* hydrogen at the Σ3 (110) twist boundary in body-centered cubic molybdenum, one solute per 0.84 nm² of boundary area: RPBE (remark: only its sign in r2SCAN was checked against measurements) Rice-Wang change in work of separation per solute atom, solute left in its as-cleaved position (negative if embrittling) -0.79 eV
* Al solute atom at the [0001]-tilt Σ7 (21-30) symmetric GB in hexagonal close-packed Ru, one solute per 0.61 nm² of boundary area: DFT-PBEsol (remark: only its sign in r2SCAN was checked against measurements; the host has moments that may be an artifact) change in ideal work of separation per segregant atom, Rice-Wang thermodynamic model, segregant at its most favourable site on either fracture surface (negative if embrittling) -0.85 eV
* Ni at the Σ3 (111)[1-10] symmetric tilt grain boundary in fcc Cu, one solute atom per 0.66 nm²: DFT-PBEsol (remark: only its sign in r2SCAN was checked against measurements) change in ideal work of separation per segregant atom, Rice-Wang thermodynamic model, segregant at its most favourable site on either fracture surface (negative if embrittling) 0.02 eV